DFT results

crystal & space group & functional & density of states within about 0.4 eV of the Fermi energy [states/eV per atom] \\
\hline
SrAu$_2$In & R-3m & HISS & 0.371 \\